DFT results

## tungsten aluminum boride MAB phase, r2SCAN structure, axes c < a < b
PBEsol + Boltzmann transport with a constant mean free path results
remark: not checked against measurements
orbital magnetoresistance with the field perpendicular to the current (three-axis average, field × mean free path = 100 T nm): 2.6 %
orbital magnetoresistance with the field perpendicular to the current (three-axis average, field × mean free path = 1000 T nm): 71 %
longitudinal orbital MR (three-axis average, field × mean free path = 100 T nm): 1.2 %
longitudinal orbital MR (three-axis average, field × mean free path = 1000 T nm): 22 %

## orthorhombic WCoB [Pnma, no. 62], r2SCAN structure, axes b < a < c
r2SCAN + SOC + Boltzmann transport with a constant mean free path results
remark: not checked against measurements
orbital magnetoresistance with the field perpendicular to the current (three-axis average, field × mean free path = 100 T nm): 2.0 %
orbital magnetoresistance with the field perpendicular to the current (three-axis average, field × mean free path = 1000 T nm): 57 %
longitudinal orbital MR (three-axis average, field × mean free path = 100 T nm): 0.38 %
longitudinal orbital MR (three-axis average, field × mean free path = 1000 T nm): 8.5 %

## Zr2CuGe4 [Cmcm], r2SCAN structure, axes c < a < b
LAK + Boltzmann transport with a constant mean free path results
remark: not checked against measurements
orbital magnetoresistance with the field perpendicular to the current (three-axis average, field × mean free path = 100 T nm): 3.4 %
orbital magnetoresistance with the field perpendicular to the current (three-axis average, field × mean free path = 1000 T nm): 76 %
longitudinal orbital MR (three-axis average, field × mean free path = 100 T nm): 1.7 %
longitudinal orbital MR (three-axis average, field × mean free path = 1000 T nm): 20 %

## SrIrIn2 [Cmcm], r2SCAN structure, axes a < c < b
LAK + Boltzmann transport with a constant mean free path results
remark: not checked against measurements
orbital magnetoresistance with the field perpendicular to the current (three-axis average, field × mean free path = 100 T nm): 2.3 %
orbital magnetoresistance with the field perpendicular to the current (three-axis average, field × mean free path = 1000 T nm): 53 %
longitudinal orbital MR (three-axis average, field × mean free path = 100 T nm): 0.81 %
longitudinal orbital MR (three-axis average, field × mean free path = 1000 T nm): 16 %

## ψ-Au3In2, r2SCAN structure
PBEsol + Boltzmann transport with a constant mean free path results
remark: not checked against measurements; the lattice has imaginary phonons at 295 K in one or more functionals
orbital magnetoresistance with the field perpendicular to the current (three-axis average, field × mean free path = 100 T nm): 1.9 %
orbital magnetoresistance with the field perpendicular to the current (three-axis average, field × mean free path = 1000 T nm): 50 %
longitudinal orbital MR (three-axis average, field × mean free path = 100 T nm): 1.1 %
longitudinal orbital MR (three-axis average, field × mean free path = 1000 T nm): 23 %

## YNiGe2 [Cmcm], r2SCAN structure, axes a < c < b
HSE06 + Boltzmann transport with a constant mean free path results
remark: not checked against measurements
orbital magnetoresistance with the field perpendicular to the current (three-axis average, field × mean free path = 100 T nm): 2.1 %
orbital magnetoresistance with the field perpendicular to the current (three-axis average, field × mean free path = 1000 T nm): 47 %
longitudinal orbital MR (three-axis average, field × mean free path = 100 T nm): 0.91 %
longitudinal orbital MR (three-axis average, field × mean free path = 1000 T nm): 17 %

## hexagonal LuAgSn [P-62m, no. 189], r2SCAN structure
r2SCAN + SOC + Boltzmann transport with a constant mean free path results
remark: not checked against measurements
orbital magnetoresistance with the field perpendicular to the current (three-axis average, field × mean free path = 100 T nm): 1.5 %
orbital magnetoresistance with the field perpendicular to the current (three-axis average, field × mean free path = 1000 T nm): 75 %
longitudinal orbital MR (three-axis average, field × mean free path = 100 T nm): 0.43 %
longitudinal orbital MR (three-axis average, field × mean free path = 1000 T nm): 12 %

## trigonal La2PI2 [P-3m1, no. 164], r2SCAN structure
HSE06 + Boltzmann transport with a constant mean free path results
remark: not checked against measurements; without dispersion, so weakly bound layers or chains may lie too far apart
orbital magnetoresistance with the field perpendicular to the current (three-axis average, field × mean free path = 100 T nm): 0.51 %
orbital magnetoresistance with the field perpendicular to the current (three-axis average, field × mean free path = 1000 T nm): 34 %
longitudinal orbital MR (three-axis average, field × mean free path = 100 T nm): 0.20 %
longitudinal orbital MR (three-axis average, field × mean free path = 1000 T nm): 14 %